Computed values

Formula; System; Method; Remark; Result
clean TiN(100) surface; "reaction Ru(tmm)(CO)3 → Ru(tmm)(CO)2* + CO* (Ru(tmm)(CO)3 = tricarbonyl(trimethylenemethane)ruthenium) at a full inhibitor layer of isopropanol (bound by iPrOH → C3H7O* + ½ H2; 5.0 per nm²), less one molecule per cell,, 1.78 nm² supercell, gas pressure 10 Pa"; transition-state theory on rev-vdW-DF2//r2SCAN+rVV10; "not checked against measurements; from a constrained structure, not a true saddle; the top may be a constrained point on the way into the layer; with estimated vibrations"; log10 of the back-reaction rate constant in s⁻¹ at 250 °C 7.2
bare Ru(0001); "reaction Ru(acac)3 → C15H20O6Ru* + H* (by C-H scission; Ru(acac)3 = tris(acetylacetonato)ruthenium) at a full inhibitor layer of acetic acid (bound by AcOH → C2H3O2* + ½ H2; 7.6 per nm²), 1.57 nm² cell, gas at 10 Pa"; transition-state theory on r2SCAN+rVV10; "not checked against measurements; a higher saddle may lie on the way; a product has no bond to the surface, and might desorb; the inhibitors move aside, over an unknown barrier; with estimated vibrations"; log10 of the back-reaction rate constant in s⁻¹ at 250 °C -0.8
bare W(110) slab; "reaction HfCp(NMe2)3 → C11H22HfN3* + H* (by C-H scission; HfCp(NMe2)3 = (cyclopentadienyl)tris(dimethylamido)hafnium) at a full inhibitor layer of aniline (bound by aniline → C6H6N* + ½ H2; 2.7 per nm²), less one molecule per cell,, 1.48 nm² supercell, gas pressure 10 Pa"; transition-state theory on r2SCAN+rVV10; "not checked against measurements; an unconfirmed saddle; with estimated vibrations"; "log10 of the back-reaction rate constant in s⁻¹ at 250 °C 1.5; log10 of the reactive uptake coefficient at 250 °C -0.3"